Simulation summary

TaHf$_{8}$ in I4/mmm by r2SCAN => formation enthalpy 0.12 eV per atom
LuZn$_{2}$SbO$_{6}$ in C2/m by AM05 (remark: doubtful: it includes the strain energy of another functional's geometry) => formation enthalpy -1.93 eV per atom
AlZn$_{5}$Ag$_{4}$ in P4/mmm by r2SCAN => formation enthalpy 0.00 eV per atom
MnCo2Pd4Pt in Fmm2 by PBEsol => formation enthalpy -0.02 eV per atom
Ni$_{5}$TiAs in P4/mmm by PBEsol => formation enthalpy -0.37 eV per atom
Hg$_{3}$Pt$_{3}$La$_{2}$ in Amm2 by LDA (remark: doubtful: it includes the strain energy of another functional's geometry) => formation enthalpy -0.63 eV per atom
BiSnAu$_{2}$ in Cm by r2SCAN => formation enthalpy -0.08 eV per atom
Ru$_{3}$Se$_{4}$ in R-3m by PET-OMat-S (machine-learned potential) (remark: doubtful: it includes the strain energy of another functional's geometry) => formation enthalpy 0.07 eV per atom
ordered W$_{0.5}$Mo$_{0.5}$Te$_{2}$ in Amm2 by TM (remark: doubtful: it includes the strain energy of another functional's geometry) => formation enthalpy -0.23 eV per atom
HgLi$_{2}$SiS$_{3}$Se in Cm by BEEF-vdW => formation enthalpy -0.86 eV per atom
Zn$_{3}$PbSeTe$_{3}$ in Amm2 by LDA (remark: doubtful: it includes the strain energy of another functional's geometry) => formation enthalpy -0.23 eV per atom
Au$_{3}$Cu$_{3}$Co$_{2}$ in P2/m by PBEsol => formation enthalpy 0.14 eV per atom
Bi$_{2}$Sc$_{6}$SbS$_{3}$ in C2/m by PBEsol => formation enthalpy -1.37 eV per atom
Sn$_{6}$PdCo in R-3 by optPBE-vdW => formation enthalpy -0.04 eV per atom
ordered Sr$_{0.5}$Ca$_{0.5}$IrAl$_{3}$ in Amm2 by LDA (remark: doubtful: it includes the strain energy of another functional's geometry) => formation enthalpy -0.52 eV per atom
Au$_{4}$CoY$_{5}$ in P4/mmm by PET-OMat-S (machine-learned potential) => formation enthalpy -0.73 eV per atom